| Formula | Symmetry | System | Method | Remark | Minimum wavelength for anomalous GVD in a waveguide [nm] |
|---|---|---|---|---|---|
| Sr2ScTaO6 | P2_1/c | - | MPB, on r2SCAN with the gap of HSE06 | - | 602 |
| K2Ti(AsO4)2 | P-3 | - | MPB, on r2SCAN with the gap of HSE06 | - | 817 |
| Mg3Al2S6 | R3 | - | MPB, on r2SCAN+rVV10 with the gap of HSE06 | - | 702 |
| wolframite-type scandium niobate | P2/c | - | MPB, on r2SCAN with the gap of HSE06 | - | 589 |
| RbAlTi3O8 | Cm | - | MPB, on r2SCAN with the gap of HSE06 | - | 665 |
| rock-salt strontium oxide | - | - | MPB, on r2SCAN with the gap of HSE06 | - | 677 |
| Zn3BeTe4 | P-43m | - | MPB, on r2SCAN with the gap of HSE06 | - | 716 |
| InSe | R3m | - | MPB, on r2SCAN with the gap of HSE06 | - | 1390 |
| BaSrLuBiO6 | Pc | - | MPB, on r2SCAN with the gap of HSE06 | - | 738 |
| AlSiCN | P3m1 | - | MPB, on r2SCAN with the gap of HSE06 | - | 525 |
| Sr4ZrTi3O12 | I4mm | gap: own | MPB, on r2SCAN with the gap of HSE06 | - | 669 |
| geikielite (MgTiO3) | R-3 | - | MPB, on r2SCAN with the gap of HSE06 | - | 628 |
| BaCaPb | Pnma | - | MPB, on r2SCAN+rVV10 with the gap of HSE06 | the shortest wavelength that was tried | 2359 |
| Sr3Sn2O7 | Cmcm | - | MPB, on r2SCAN with the gap of HSE06 | - | 641 |
| Sr3WO6 | Cc | - | MPB, on r2SCAN with the gap of HSE06 | - | 655 |
| Al2SiTe | I-42d | - | MPB, on r2SCAN with the gap of HSE06 | the shortest wavelength that was tried | 865 |
| In5As3S3 | Pmm2 | - | MPB, on r2SCAN+rVV10 with the gap of HSE06 | - | 1552 |
| Sc2SnTe4 | Pnma | - | MPB, on r2SCAN with the gap of HSE06 | the shortest wavelength that was tried | 1208 |
| Li2CdGeS4 | Pmn21 | - | MPB, on r2SCAN+rVV10 with the gap of HSE06 | - | 732 |
| BaY2ZnO5 | Pnma | - | MPB, on r2SCAN with the gap of HSE06 | - | 570 |
| BaTe3O7 | P2_1/c | - | MPB, on r2SCAN with the gap of HSE06 | - | 687 |
| strontium yttrium tantalate | I4/m | - | MPB, on r2SCAN with the gap of HSE06 | - | 598 |
| KIn5S8 | C2/m | - | MPB, on r2SCAN+rVV10 with the gap of HSE06 | - | 771 |
| BeGeAs2 | I-42d | - | MPB, on r2SCAN with the gap of HSE06 | the shortest wavelength that was tried | 1063 |
| Ti3GeO8 | C222 | gap: own | MPB, on r2SCAN | - | 788 |
| Cu2MgSiS4 | Pmn2_1 | - | MPB, on r2SCAN+rVV10 with the gap of HSE06 | - | 675 |
| Ca3GeN3 | R-3 | - | MPB, on r2SCAN with the gap of HSE06 | - | 1361 |
| LaAuO3 | C2/m | - | MPB, on r2SCAN with the gap of HSE06 | - | 642 |
| orthorhombic magnesium silicon nitride | - | gap: HSE06 | MPB, on r2SCAN with the gap of HSE06 | - | 555 |
| Bi3(TeO6)(BO3) | P6_3 | gap: own | MPB, on r2SCAN with the gap of HSE06 | - | 678 |
| Bi2Si2O7 | C2/m | - | MPB, on r2SCAN with the gap of HSE06 | - | 658 |
| majindeite (Mg2Mo3O8) | - | - | r2SCAN+U with the gap of HSE06 | - | 729 |